Crystal & System & Theory & Remark & log10(s$_{r}$) at 300 °C, with s$_{r}$ the reactive sticking coefficient without blocking by the layer \\
\hline
reaction Ni(tmeda)Cl2* → Ni(CH3N(CH2)CH2CH2N(CH3)CH3)Cl2* + H* on Ni/Si-terminated NiSi(111) precovered with 2.6 N(CH3)2 per nm² & 1.54 nm² cell, tmeda: tetramethylethylenediamine & harmonic transition-state theory on r2SCAN+rVV10//rev-vdW-DF2 & the same calculation in rev-vdW-DF2 missed its lab check on clean surfaces' barriers; the barrier may be too low, as DFT didn't follow the whole path; may be too fast, as any rise to the separated fragments isn't counted; may be bound too weakly, as this method favours another spin & -8.6 \\